First-principles data

clean Mo(110), reaction Ru(EtCp)2 → Ru(EtCp)* + EtCp* (Ru(EtCp)2 = bis(ethylcyclopentadienyl)ruthenium) at a full inhibitor layer of pyridine (bound by pyridine → C5H4N* + ½ H2; 4.6 per nm²), 1.54 nm² cell by optB88-vdW//r2SCAN+rVV10 (remark: not checked against measurements; from a constrained structure, not a true saddle) => ΔE_TS (vs. separated reactants) 6.07 eV, activation energy E_a referenced to the adsorbed state 7.01 eV, change in transition-state energy due to the inhibitor (inhibited − uninhibited, most favorable site on each) 8.25 eV
4H-SiC in P63mc, interstitial Ir, net spin 1 μB at charge 0 and 0 μB at charge -1 by DD-r2SCAN (remark: such values missed their lab check) => E_rel (q = 0, from the q = -1 geometry) 0.53 eV, Huang–Rhys factor for lattice relaxation after the charge-state change -1 → 0, evaluated in charge state 0 17, effective harmonic phonon energy of the q = 0 potential energy curve in the 0/-1 configuration coordinate diagram 27 meV, E_rel (q = -1, from the q = 0 geometry) 0.58 eV, Huang–Rhys factor for lattice relaxation after the charge-state change 0 → -1, evaluated in charge state -1 18, effective harmonic phonon energy of the q = -1 potential energy curve in the 0/-1 configuration coordinate diagram 28 meV
O2 as a molecular interstitial in an amorphous oxide with cation composition In:Ga = 3:1, at a site beside a void where it rests at charge 0 as a triplet O2 molecule, with O bonded to In at 2.64 Å, and O bonded to In at 2.51 Å, In at 2.51 Å, Fermi level at the conduction band minimum, against O2 gas by HSE06 (relaxed in HSE06) (remark: a learned potential made the glass; not checked against measurements, and a related check on crystals missed; without dispersion; one site in one model; includes a lasting rearrangement of the glass) => energy of formation for charge state -1 0.31 eV
amorphous In-Ga-Zn-O (In:Ga:Zn = 5:1:6), Ga atom (bonded to 5 O; 4.00 Å from the defect) at an O vacancy holding two H (charge +2; as one H on metal and a hydroxyl; the missing O was bonded to 1 In and 3 Zn; nearest metals Zn at 1.8 Å, In at 2.0 Å, Zn at 2.4 Å, Zn at 2.4 Å and In at 3.6 Å) by r²SCAN (remark: not checked against measurements; a learned potential made the glass; includes a lasting rearrangement of the glass; without the cell's charged background, about 0.2 eV higher per unit of positive charge; with the core hole its sign may differ) => initial-state Ga 1s core-level shift (CLS) from the mean Ga binding energy in the defect-free film 0.11 eV, initial-state gallium 1s core-electron binding energy minus that of the same atom without the defect 0.07 eV
protonolysis channel of the gas-phase MoF6 + (CH3)2NNH2 reaction leading to Mo(CH3N(CH3)NH)F5 + HF by transition-state theory with Eckart tunneling on ωB97M-V//ωB97X-D3(BJ) (remark: this method missed its lab check on rates) => log10 of the fraction of collisions leading to reaction at 100 °C (high-pressure limit) -10.5, log10 of the fraction of collisions leading to reaction at 200 °C (high-pressure limit) -9.6, log10 of the fraction of collisions leading to reaction at 300 °C (high-pressure limit) -9.0, log10 of the fraction of collisions leading to reaction at 400 °C (high-pressure limit) -8.6
missing O atom near the interface of SiO2 with 4H-SiC(1-100), 3.2 Å into the amorphous SiO2 from interface 2, at a site bonded to 2 Si by HSE (remark: one site in one model; not converged with the cell's size; this method missed its lab check) => effective Hubbard correlation energy U of the defect at charge +1 -1.20 eV
a-InGaZnO4 (low density, 5.24 g/cc), Zn atom (bonded to 4 O; 3.36 Å from the defect) at an O vacancy (charge +2; the missing O was bonded to 1 Ga and 2 Zn; nearest metals Zn at 2.1 Å, Zn at 3.1 Å, Zn at 3.3 Å, Zn at 3.4 Å and In at 3.4 Å) by r²SCAN (remark: not checked against measurements; a learned potential made the glass; includes a lasting rearrangement of the glass; without the cell's charged background, about 0.2 eV higher per unit of positive charge; with the core hole its sign may differ) => initial-state Zn 1s core-level shift (CLS) from the mean Zn binding energy in the defect-free film 0.22 eV, initial-state zinc 1s core-electron binding energy minus that of the same atom without the defect 0.29 eV
monoclinic ZrO2, Sb on the Zr site, charge +1, no free-carrier scattering, 1e20 defects/cm³ by HSE06 (partly with r2SCAN force constants) + T-matrix and Boltzmann transport (remark: the same calculation in r2SCAN missed its lab check on dopants that give free carriers; the defect's scattering is probably a little low; the host's anharmonic force constants fit less well than usual) => average rate of phonon scattering by defects at 1.5 THz 7.7 ns⁻¹, average rate of phonon scattering by defects at 2 THz 60 ns⁻¹, average rate of phonon scattering by defects at 3 THz 57 ns⁻¹, average rate of phonon scattering by defects at 4 THz 51 ns⁻¹, average rate of phonon scattering by defects at 6 THz 57 ns⁻¹, average rate of phonon scattering by defects at 8 THz 81 ns⁻¹
cyclo[CH2CH2CH2CHCHCH]* → chd* + H* on Ir(211), chd: 1,3-cyclohexadiene by RPBE//rev-vdW-DF2 (remark: not checked against measurements) => reaction energy at infinite separation of the adsorbed species -0.43 eV
S at the Mo/β-Si3N4 coincidence phase boundary, (110) plane of Mo against (0001) plane of β-Si3N4, substituting for Mo 1.0 Å from the interface plane, one solute atom per 1.05 nm², matched at 15:2 surface cells, rotated by 19.5°, Si3N4 strained by 3.6% and 1.5% by r²SCAN (remark: not checked against measurements; an idealized interface, with no sites tried inside the Si3N4) => energy change on moving the solute from a substitutional site in bulk Mo to the segregation site -1.40 eV
amorphous In-Ga-Zn-O (In:Ga:Zn = 10:1:1), In atom (bonded to 5 O; to 6 O without the defect; 2.54 Å from the defect) at an O vacancy (charge +2; the missing O was bonded to 3 In; nearest metals In at 2.1 Å, In at 2.3 Å, In at 2.5 Å, In at 2.9 Å and In at 3.4 Å) by LAK on r2SCAN geometries (remark: such values missed their lab check, which had only other elements; a learned potential made the glass) => ¹¹⁵In C_Q 277 MHz
pristine (-111) facet of m-HfO2, C atom (in CHO2; bonded to H and 2 O) of reacted HCOOH (split into CHO2 (on Hf) and H (on O)), coverage 0.76 per nm² by HSE06 ΔSCF on r2SCAN+rVV10 geometries (remark: not checked against measurements; other products may be lower; less sure, as electrons probably drifted into a level that the hole pulls down) => ΔBE(C 1s) vs. C bonded to H and 2 O in HCOOH(g) -1.43 eV
Si(100)-(2×1), with one NH2 and one H on each dimer, and every NH2 on the same side of the row, Mg atom (bonded to 7 C, and to 2 N of the surface) of intact adsorbed MgCp2, coverage 0.85 per nm² by r2SCAN ΔSCF on r2SCAN+rVV10 geometries (remark: its lab check passed, but had no case like this; partly dissociated, with a bond stretched by over 18%; its calibration, in a metal, may not carry over) => Mg 2p3/2 XPS binding energy referred to the vacuum level of the surface before adsorption and calibrated to a single measured peak 54.42 eV
electron-induced dipolar dissociation of gaseous AsBr3 into Br⁻ and AsBr2⁺ by PBE0-D3(BJ)//ωB97X-D3(BJ) (remark: not checked against measurements) => thermochemical threshold at 0 K 7.72 eV
amorphous TiO2 with 4.1 OH/nm², reaction O-[C3H9Si]* + MoCl5 → O-MoCl4* + [C3H9Si]Cl at a full inhibitor layer of (dimethylamino)trimethylsilane (bound by SiMe3(NMe2) + H* → SiC3H9* + C2H7N; 3.4 per nm²), less one molecule per cell,, 1.46 nm² cell by HSE06-D3(BJ)//r2SCAN+rVV10 (remark: not checked against measurements; one patch of a glass that a learned potential made; the separated products may be too high) => reaction energy from the separated reactants to the separated products -1.39 eV
cyclo[CH(SiH3)CHCHCHCH]* on Si-terminated CoSi2(111) by detailed balance with unit sticking on rev-vdW-DF2 (remark: this method missed its lab check on binding energies) => base-10 logarithm of the desorption rate constant in s⁻¹ at 200 °C 10.4, base-10 logarithm of the desorption rate constant in s⁻¹ at 300 °C 11.7, base-10 logarithm of the desorption rate constant in s⁻¹ at 400 °C 12.6